## Y2IrSi2, (100)-oriented film, ca. 13 Å thick, in the ordered crystal's own setting, outermost Y sites occupied by La
hybrid DFT (HSE06) results
workfunction: 2.88 eV

## cubic ZrRuCoGa (110) (space group No. 216), 8.6-Å-thick slab
hybrid DFT (HSE06) results
workfunction: 3.99 eV